{"compound": "deprotonation of [W(OH)₄(H₂O)₂] to [W(OH)₅(H₂O)]⁻ and H⁺ in aqueous solution", "method": "LC-ωPBE-D3(BJ)/SMD//B3LYP-D4 with no outer waters and a literature proton hydration energy", "remark": "the same calculation in ωB97M-V/SMD missed its lab check; the method's mean absolute error on like measurements is 4.1 log units", "acidity constant pK_a at 25 °C": 10.9}
{"compound": "acid dissociation C₃H₁₁N₂⁺ ⇌ C₃H₁₀N₂ + H⁺ in water", "system": "ligand, in any protonation state: 1,3-diaminopropane", "method": "ωB97M-V/SMD//B3LYP-D4 with no outer waters and a literature proton hydration energy", "remark": "this method missed its lab check; the method's mean absolute error on like measurements is 3.0 log units", "acidity constant pK_a at 25 °C": 9.0, "ΔG°_rxn(25 °C) [kJ/mol]": 51.1}
{"compound": "formation of [Ba(OH)(H₂O)₇]⁺(aq) from [Ba(H₂O)₉]²⁺(aq) with release of H⁺ and H₂O into solution", "method": "PBE0-D3(BJ)/SMD//B3LYP-D4 with no outer waters and a literature proton hydration energy", "remark": "the same calculation in ωB97M-V/SMD missed its lab check; the method's mean absolute error on like measurements is 4.1 log units", "acidity constant pK_a at 25 °C": 16.3}
{"compound": "deprotonation of [WO₂(H₂PO₄)(OH)(H₂O)₂] to [WO₂(HPO₄)(OH)(H₂O)₂]⁻ and H⁺ in aqueous solution", "system": "ligand, in any protonation state: phosphate", "method": "r2SCAN-D4/SMD//B3LYP-D4 with no outer waters and a literature proton hydration energy", "remark": "the same calculation in ωB97M-V/SMD missed its lab check; the method's mean absolute error on like measurements is 4.0 log units", "acidity constant pK_a at 25 °C": -1.5}